{"compound": "Ga₂₂Pt₄Ir₇Li₁₁", "space_group": "C2/m", "method": "a learned potential, quasi-harmonic to first order, on a structure that the potential relaxed and DFT didn't", "mean linear thermal expansivity at room temperature calculated with a machine-learned force field (MLFF) [10⁻⁶/K]": 13.6, "mean α_L (ML potential, 300–1000 K) [10⁻⁶/K]": 14.4, "thermodynamic Grüneisen parameter at room temperature computed with a machine-learned interatomic potential": 1.92, "thermal pressure coefficient at room temperature from a machine-learning potential [MPa/K]": 5.24}
{"compound": "Pd₃SrCsSb₃", "space_group": "C2/m", "method": "a learned potential, quasi-harmonic to first order, on a structure that the potential relaxed and DFT didn't", "mean linear thermal expansivity at room temperature calculated with a machine-learned force field (MLFF) [10⁻⁶/K]": 15.1, "mean α_L (ML potential, 300–1000 K) [10⁻⁶/K]": 15.4, "thermodynamic Grüneisen parameter at room temperature computed with a machine-learned interatomic potential": 1.22, "thermal pressure coefficient at room temperature from a machine-learning potential [MPa/K]": 1.90}